Simulation summary

Crystal; Case; Theory; Remark; IR intensity gain per cell, expressed as a single line of equal peak height [km/mol]
Si(100)-p(2×2) (clean, buckled dimers); "gain peak (mostly the antisymmetric deformation of CH3 bonded to N; the 3rd highest in wavenumber of 3 such) in the infrared difference spectrum (after less before, reacting groups only, field normal to the surface, 20 cm-1 line width) of the step Hf(NEtMe)4 → Hf(NEtMe)3* + NEtMe*, supercell cross-section 1.2 nm²"; r2SCAN+rVV10; "not checked against measurements; this method's intensities are noisy on Si and Ge, and weak ones by twofold or more; the product may have lower forms"; 9.3
amorphous SiO2 with 4.1 OH per nm²; "gain peak (mostly the O-H stretch of weakly hydrogen-bonded OH bonded to Si; the lower in wavenumber of 2 such) in the infrared difference spectrum (after less before, reacting groups only, field normal to the surface, 20 cm-1 line width) of the step O-H* + HfCl4 → O-HfCl3* + HCl, 1.5 nm² cell"; r2SCAN+rVV10; "not checked against measurements; one small patch, and a learned potential made the glass; the product may have lower forms"; 120